Computed values

Within ωB97M-V/SMD//B3LYP-D4, the aqueous oxidation of the Ga-P bond of Ga(OH)2(H2O)-PH2 (a cluster model of GaP) by H2O2 with H3O⁺ (3 further explicit waters, etchant at 1 mol/L, its parts already together, multistep oxidation) (remark: this method missed its lab check; probably too high, as this functional overestimates saddles with a long O-O bond; the metal has fewer neighbors than in many solids, so may react far more easily than its film; the metal may hold too few waters; ωB97M-V's barriers on metals are below measured ones) is found to have a continuum solvation contribution to the Gibbs energy of activation at 25 °C of 44.7 kJ mol⁻¹, a ZPE part of the Gibbs barrier (25 °C) of -12.6 kJ mol⁻¹, a thermal enthalpy term ΔH‡_therm of the Gibbs energy of activation at 25 °C of 0.0 kJ mol⁻¹ and an entropy term (-TΔS) of the free energy barrier at 25 °C of 0.3 kJ mol⁻¹.